Ti11GeSi4 (I422), neutral titanium vacancy (V_Ti) by r2SCAN => change in total cell magnetization due to one vacancy 0.00 Bohr magnetons
InSiAsO6 (P312), neutral oxygen vacancy (V_O) by HSE06 => change in total cell magnetization due to one vacancy 0.00 Bohr magnetons
Tc6CoIr3 (P21/m), neutral Co vacancy by r2SCAN => change in total cell magnetization due to one vacancy 1.55 Bohr magnetons
BaSrAlTaO6 (F-43m), neutral oxygen vacancy (V_O) by HSEsol => change in total cell magnetization due to one vacancy 0.00 Bohr magnetons
Cs2CoF6 (Fm-3m), neutral cobalt vacancy (V_Co) by r2SCAN+U => change in total cell magnetization due to one vacancy 1 Bohr magnetons
Rh2InAs (P21/c), neutral indium vacancy (V_In) by r2SCAN => change in total cell magnetization due to one vacancy 0.00 Bohr magnetons
CaSn4Te5 (C2/m), neutral calcium vacancy (V_Ca) by r2SCAN => change in total cell magnetization due to one vacancy 0.00 Bohr magnetons
ordered Ba0.2Ca0.8Te (P63/mmc), neutral tellurium vacancy (V_Te) by r2SCAN+rVV10 => change in total cell magnetization due to one vacancy 0.00 Bohr magnetons